Calculated properties

NbSe2 in P63/mmc, sheet, 3 layers by PBE+D3(BJ) => density of states within about 0.2 eV of the Fermi energy 0.625 states/eV per atom
(010)-oriented TiGeSi surface in #43, 4.3 Å slab by LDA => density of states within about 0.2 eV of the Fermi energy 0.753 states/eV per atom
VBiP2Br2 in #6, two-dimensional structure, layer number N = 1 by LDA (remark: doubtful) => density of states within about 0.2 eV of the Fermi energy 0.342 states/eV per atom
(001)-oriented Al4Ni3 surface in #12, 13.5 Å slab by PBEsol => density of states within about 0.2 eV of the Fermi energy 0.529 states/eV per atom
nickel diarsenide (NiAs2) in #225, (311)-oriented surface, 8.8 Å slab by LDA => density of states within about 0.2 eV of the Fermi energy 0.508 states/eV per atom
pyrite-type NiS2 in Pa-3, (001) surface, 11.0 Å film by PBE => density of states within about 0.2 eV of the Fermi energy 0.732 states/eV per atom
(110)-oriented Cu2SrN2 surface in #10, 10.0 Å slab by PBEsol => density of states within about 0.2 eV of the Fermi energy 0.693 states/eV per atom
nickel monosilicide (NiSi), (100)-oriented slab, roughly 8 angstroms thick by PBEsol => density of states within about 0.2 eV of the Fermi energy 0.546 states/eV per atom